HSE06 (partly with r2SCAN force constants) + T-matrix and Boltzmann transport run on ZnInGaO4 (indium gallium zinc oxide) (R3m, #160), Hf-for-In substitution (HfIn), ordered approximant, net defect charge +1 e, 1×10²⁶ defects/m³, e-ph scattering omitted (remark: the same calculation in r2SCAN missed its lab check on dopants that give free carriers; the real, disordered material conducts heat much less well) finished: mean phonon-defect scattering rate τ⁻¹ at 0.5 THz from the mass perturbation VM alone = 0.0045 ns⁻¹, mean phonon-defect scattering rate τ⁻¹ at 1 THz from the mass perturbation VM alone = 0.079 ns⁻¹, mean phonon-defect scattering rate τ⁻¹ at 1.5 THz from the mass perturbation VM alone = 0.54 ns⁻¹, mean phonon-defect scattering rate τ⁻¹ at 2 THz from the mass perturbation VM alone = 3.3 ns⁻¹, mean phonon-defect scattering rate τ⁻¹ at 3 THz from the mass perturbation VM alone = 14 ns⁻¹, mean phonon-defect scattering rate τ⁻¹ at 4 THz from the mass perturbation VM alone = 26 ns⁻¹
one-shot HSE06 on r2SCAN+rVV10 orbitals and geometries run on m-HfO2 (010) slab in vacuum (P21/c, 6 cation layers), surface loading of 1 H2O for every 26 Å² of each face (remark: not checked against measurements; sensitive to the arrangement of H; the k-mesh can miss a band edge) finished: χ (from bulk CBM, face with higher E_vac) = 2.10 eV, electron affinity from the bulk CBM at the surface with the lower vacuum level = 1.80 eV
ωB97M-V//r2SCAN+rVV10 run on Cl-passivated Si(001)-(2×1), reaction Si2H6(g) + Cl* → SiH3* + SiH3Cl(g) (exchange with a surface group; the two bonds swap partners) at a surface Si atom, surface cell area 2.36 nm² (remark: not checked against measurements; includes a rearrangement after desorption) finished: product desorption energy = 0.05 eV
transition-state theory on HSE06-D3(BJ)//r2SCAN+rVV10 with a CCSD(T) cluster correction run on α-cristobalite SiO2(101) surface with 4.9 single silanols/nm², etch step (*O)SiF3 + H2(g) → *OH + SiHF3(g) (H2 breaking the last Si-O back bond; once the site has reacted with 2 HF), 1.63 nm² supercell (remark: r2SCAN+rVV10 missed its lab check on barriers) finished: log10 of the reaction rate per free site in s⁻¹ from the gas phase at 1 Torr and 25 °C = -41.4, log10 of the reaction rate per free site in s⁻¹ from the gas phase at 1 Torr and 250 °C = -22.7, log10 of the reaction rate per free site in s⁻¹ from the gas phase at 1 Torr and 600 °C = -12.8
optB88-vdW//rev-vdW-DF2 run on HCHO bound to the Si-terminated (210) face of HfSi (unit cell with b < c < a) (remark: the same calculation in rev-vdW-DF2 missed its lab check on binding energies) finished: harmonic free energy of adsorption at 10 Pa and 200 °C = -0.61 eV, harmonic free energy of adsorption at 10 Pa and 300 °C = -0.35 eV, harmonic free energy of adsorption at 10 Pa and 400 °C = -0.09 eV
r2SCAN ΔSCF run on amorphous 3:1:2 indium-gallium-zinc oxide, In atom (neighbours O at 2.04, 2.10, 2.12 and 2.23 Å; H at 1.77 Å; nearest metal Zn at 2.99 Å; 1.77 Å from the defect) at an O vacancy holding one H (charge +1; as H on metal; the missing O was bonded to 4 In; nearest metals In at 2.0 Å, In at 2.3 Å, In at 2.4 Å, In at 2.4 Å and In at 3.4 Å) (remark: not checked against measurements; a learned potential made the glass; the structure isn't a minimum in HSE06; includes a lasting rearrangement of the glass; without the cell's charged background, about 0.2 eV higher per unit of positive charge) finished: core-electron binding energy shift ΔCEBE of In 3d from the In mean in the defect-free film = 0.13 eV
r²SCAN run on body-centered cubic niobium metal, substitutional Si (SiNb) (remark: the same calculation in PBEsol missed its lab check) finished: relaxation volume = -5.9 Å³, biaxial strain coefficient of the formation energy, (110) plane, tensile strain positive = 30 meV/%, ∂E_form/∂ε for [100] uniaxial loading with free lateral relaxation, tensile strain positive = 19 meV/%
HSE06 run on interstitial-type O defect near the boundary of non-crystalline HfO2 on non-crystalline InGaZn4O7, 2.8 Å into the amorphous InGaZn4O7 from interface 1, bonded to 1 In + 1 O + 1 Zn at charge +1, bonded to 1 Ga + 3 Zn at charge -2 (remark: one site in one model; the defect moves or rebonds away from this site; its depth differs with its charge; this method missed its lab check) finished: one third of the trace of the 17O hyperfine tensor A, atom with the most spin, charge state -1 = -47.1 MHz
rev-vdW-DF2 run on splitting of surface-bound SiF into adsorbed fluorine and silicon atoms on W(110) (remark: this method missed its lab check) finished: barrier height from the adsorbed reactant to the transition state = 0.96 eV
r2SCAN on r2SCAN+rVV10 geometries run on hydrogenated amorphous silicon carbide (SiC:H) with 42% H (modelled as Si40C44H60), one CH4 molecule (remark: not checked against measurements; the glass is a bond-switching model) finished: solution energy at the most stable site (relative to the free gas, negative if bound, median of 5 cells) = 0.38 eV
RPBE run on methanol adsorbed on clean Pt(111), 0.94 intact molecules per nm² (remark: the same calculation in r2SCAN+rVV10 missed its lab check) finished: binding energy to the surface (negative if bound) = -0.04 eV
optB88-vdW//rev-vdW-DF2 run on reaction Ir(cod)(Cp)* → Ir(cod)* + (Cp)* on Ir(111), cod: 1,5-cyclooctadiene (remark: the same calculation in rev-vdW-DF2 missed its lab check; the saddle is mainly another motion than the bond's breaking) finished: barrier height from the adsorbed reactant to the transition state = 1.03 eV, apparent activation barrier, referenced to the gas-phase reactant = -0.26 eV